Simulation summary

[optB88-vdW//r²SCAN+rVV10] NH2/OH/NH-terminated amorphous Si2N2O (1.7, 3.4 and 3.4 groups/nm², respectively), reaction O-[C3H9Si]* + Ru(EtCp)2 → O-Ru(EtCp)* + [C3H9Si]EtCp (Ru(EtCp)2 = bis(ethylcyclopentadienyl)ruthenium) at a full inhibitor layer of (dimethylamino)trimethylsilane (bound by SiMe3(NMe2) + H* → SiC3H9* + C2H7N; 2.5 per nm²), A = 1.18 nm² per cell (remark: not checked against measurements; from a constrained structure, not a true saddle; its edge-sharing tetrahedra may be unusually reactive; one patch of a glass that a learned potential made; the slab has a lower form): E_TS − E(separated reactants) = 4.55 eV, activation energy from the adsorbed state = 5.42 eV
[transition-state theory on ωB97M-V//r²SCAN+rVV10] amorphous SiO2 with 4.1 OH per nm², reaction O-[C3H9Si]* + Mo(MeCp)(CO)2(NO) → O-Mo(CO)2(NO)* + [C3H9Si]MeCp (Mo(MeCp)(CO)2(NO) = dicarbonyl(methylcyclopentadienyl)(nitrosyl)molybdenum) at a full inhibitor layer of (dimethylamino)trimethylsilane (bound by SiMe3(NMe2) + H* → SiC3H9* + C2H7N; 2.8 per nm²), 1.45 nm² cell, gas at 10 Pa (remark: not checked against measurements; from a constrained structure, not a true saddle; one patch of a glass that a learned potential made; the slab has a lower form; with estimated vibrations): log10[k(250 °C)/s⁻¹] for the adsorbed precursor state reacting = -27.4
[transition-state theory on r²SCAN+rVV10] bare ruthenium(0001), reaction [C5H14NSi]* + CoCp2 → C5H5* + [C5H14NSi]Co(C5H5)* (CoCp2 = bis(cyclopentadienyl)cobalt) at a full inhibitor layer of (dimethylamino)trimethylsilane (bound by SiMe3(NMe2) → SiC5H14N* + ½ H2; 1.9 per nm²), at a gas pressure of 10 Pa, in a 1.57 nm² simulation cell (remark: not checked against measurements; from a constrained structure, not a true saddle; its electronic state is in doubt; the final products' energy is unknown; with estimated vibrations): log10 of net reaction events per site per second at 150 °C, disregarding competing reactions = -37.5, log10 of net reaction events per site per second at 250 °C, disregarding competing reactions = -30.5, log10 of net reaction events per site per second at 350 °C, disregarding competing reactions = -25.7
[transition-state theory on optB88-vdW//r²SCAN+rVV10] bare W(110), reaction AlMe2(OiPr) → AlMe(OiPr)* + Me* (AlMe2(OiPr) = isopropoxodimethylaluminium) at a full inhibitor layer of butanethiol (bound by BuSH → C4H9S* + ½ H2; 6.1 per nm²), 1.48 nm² cell, gas at 10 Pa (remark: not checked against measurements; a higher saddle may lie on the way; from a constrained structure, not a true saddle; the inhibitors move aside, over an unknown barrier; the product can fall back, so it assumes a further step that takes 1 s; with estimated vibrations): log10 of net reaction events per site per second at 150 °C, disregarding competing reactions = -52.0, log10 of net reaction events per site per second at 250 °C, disregarding competing reactions = -45.1, log10 of net reaction events per site per second at 350 °C, disregarding competing reactions = -40.4